RPBE run on W/Cu(100) (single W adatom, 0.25 ML S) (remark: not checked against measurements; the adatom is metastable, as it's lower once it enters or rearranges the surface; it may sink or react before it hops; the added element's arrangement is assumed) finished: lowest hopping diffusion barrier = 1.299 eV
r²SCAN run on β-Ga2O3 (space group C2/m), S on O's site, on the O site with 3 Ga neighbours at a mean 1.91 Å, net spin 0 μB at charge +4 and 1 μB at charge +3, in a metastable form at charge +4 (remark: it has rearranged away from the named sites; the same atoms are lower as another defect; one charge is never the lowest (negative U); the carrier changes its orbital on the way; the host also self-traps holes; from an extrapolated curve; such barriers missed their lab check, and real ones can be far lower) finished: height of the crossing point above the initial-state minimum in the configuration coordinate diagram, hole capture at q = +3 = 0.66 eV, Marcus activation energy for hole capture by the defect in charge state +3 = 0.51 eV
r2SCAN molecular dynamics run on low-cristobalite SiO2(101) carrying 4.9 Si-H per square nanometre, recoil ejection of Si from the surface, kick along the outward normal to the Si atom, which has 4 Si-O bonds to the surface and lies 2.36 Å below the highest atom, 1.63 nm² cell at 0 K, one trajectory after a recoil of 30.41 eV, the departing fragment being the kicked atoms with any ligands that hung on them, less any that have broken away finished: E_kin,n of the outgoing fragment at 37.11 fs = 4.46 eV, E_kin,n of the outgoing fragment at 46.88 fs = 2.55 eV, E_kin,n of the outgoing fragment at 60.88 fs = 0.89 eV, E_kin,n of the outgoing fragment at 97.14 fs = 0.38 eV, E_kin,n of the outgoing fragment at 127.14 fs = 0.69 eV
harmonic transition-state theory on rev-vdW-DF2 run on elementary step Si3H8* → SiH3SiH2SiH2* + H* on CoSi(100) (Co/Si termination) precovered with 1.9 ethylcyclopentadienyl (EtCp) per nm², 1.56 nm² cell (remark: this method missed its lab check on clean surfaces' barriers; it may split as it lands; the barrier may be too low, as DFT didn't follow the whole path) finished: log10 k_fwd (s⁻¹) at 200 °C = 9.0, log10 k_fwd (s⁻¹) at 300 °C = 9.8, log10 k_fwd (s⁻¹) at 400 °C = 10.4
DD-PBE0 on HSE06 geometries run on 4H-carborundum (space group P6_3mc, no. 186), Cl–Ti defect pair (Cl_C–Ti_Si), 4H polytype, charge -1, spin 1, on the quasi-cubic site of C and the quasi-cubic site of Si, about Cs symmetry, nucleus: Si with 3 C at 1.82 to 1.84 Å and 1 Cl at 2.22 Å, 3.8 Å from the atom with the most spin, mean of 2 alike finished: atomic spin population (Voronoi partitioning) = 0.030 electrons
r2SCAN+rVV10//rev-vdW-DF2 run on reaction Si3H8* → SiH3SiH2* + SiH3* on Ni/Si-terminated NiSi(111) precovered with 1.9 dmap per nm², 1.54 nm² cell, dmap: 1-dimethylamino-2-propoxide (remark: not checked against measurements; an adsorbed state may be short-lived; it may split as it lands; the layer has a lower arrangement that the search missed) finished: reaction energy at infinite separation of the adsorbed species = -1.63 eV
r2SCAN+rVV10 run on O-vacancy defect near the interface of an amorphous HfO2 film on amorphous SiO2 (model #2), 0.3 Å into the amorphous HfO2 from interface 1, total charge 0, reaction: the O vacancy + H2 → 2 H on its cations (remark: one path at one site in one model; the H2 is bound to the site; may include a change elsewhere in the stack; not checked against measurements) finished: final-state energy relative to the isolated neutral site and gas-phase H2 = -0.54 eV
r²SCAN run on S-for-Co substitution at the B20 CoSi(001)‖bcc-Ta(110) coincidence interface, substituting for Co 1.8 Å from the interface plane, towards the Ta, one solute atom per 1.15 nm², matched at 6:15 surface cells, rotated by 1°, Ta strained by 2.7% and -3.2% (remark: not checked against measurements; an idealized interface, with no sites tried inside the Ta; r2SCAN probably overstates its magnetism; the host has moments that may be an artifact; the interface was relaxed in a higher electronic state; an atom of the other material was displaced; the solute relaxes over 1 Å off that site) finished: segregation energy relative to a substitutional site in bulk CoSi (negative = favorable segregation) = -6.10 eV
HSE06 run on wurtzite AlN (space group P63mc), Ca on Al's site next to Hf on Al's site, in its lowest form at each charge (remark: not checked against measurements) finished: lowest eigenvalue of the elastic dipole tensor in charge state -1, with the Fermi level at the VBM (positive for lattice expansion) = 16.8 eV, P_2 (principal elastic dipole components ordered P_1 ≤ P_2 ≤ P_3, positive = expansive), q = -1, E_F = E_VBM = 35.8 eV, elastic dipole tensor, max. principal value (q = -1, E_F at VBM, > 0 for expansion) = 37.0 eV
HSE06 on r2SCAN geometries run on non-crystalline In–Ga–Zn oxide with [In]:[Ga]:[Zn] = 1:1:2, O atom (bonded to 2 In and 1 Zn; 3.42 Å from the defect) at interstitial H (charge -1; as H on metal; nearest metals Zn at 1.7 Å, In at 2.0 Å, In at 2.8 Å, Zn at 3.1 Å and Ga at 3.4 Å) (remark: such values missed their lab check; a learned potential made the glass; usually not the lowest form at this charge) finished: ¹⁷O quadrupole coupling C_Q (eQV_zz/h) = -2.58 MHz
TASK on r2SCAN geometries run on bulk Ge (Fd-3m) containing Be_Ge defects at a site fraction of 0.781% (3.4×10²⁰ cm⁻³), periodic array of neutral dopants, at the undoped r2SCAN lattice, no spin-orbit coupling, conduction band edge taken at L (remark: the same calculation in HSE06 missed its lab check) finished: increase in the optical gap ΔE_g,opt (undoped host, rigid bands, equal hole density) = 0.671 eV, optical effective mass m*_opt (undoped host, rigid bands, same hole concentration) = 0.267 mₑ, unscreened ħω_p (undoped host, rigid bands, same hole concentration) = 1.88 eV
HISS + one-dimensional multiphonon theory with HSE06 coupling run on bixbyite diindium trioxide, N incorporated on the O sublattice (N_O), net spin 0 μB at charge +5 and 1 μB at charge +4 (remark: it has rearranged away from the named sites; an unsure charge correction; the same atoms are lower as another defect; from an extrapolated curve; other routes probably dominate; depends on where the coupling is taken; such values missed their lab check badly, and real capture can be far faster) finished: electron trapping cross-section at 300 K, direct multiphonon mechanism, trap charge +5 before capture = 6.8e-18 cm²